DFT results

| Formula | Symmetry | System | Method | Remark | Density of electronic states g(E) within roughly 0.4 eV on either side of the Fermi level [states/eV per atom] | Spin polarisation near the Fermi level [%] |
|---|---|---|---|---|---|---|
| ScRuFe2O6 | R3 | neutral Fe-on-Sc antisite, 40-atom cell | DFT (PBE) | doubtful: the average over energy may be far from the value at the Fermi level itself, and can even change the other way | 0.556 | 27.39 |